{"compound": "monoclinic C3Si6Sn", "space_group": "Cm, No. 8", "method": "HSE06", "average DOS within approximately ±0.4 eV of the Fermi level [states/eV per atom]": 0.044}
{"compound": "monoclinic Nb10PbSi", "space_group": "C2/m, No. 12", "method": "BEEF-vdW", "average DOS within approximately ±0.4 eV of the Fermi level [states/eV per atom]": 0.923}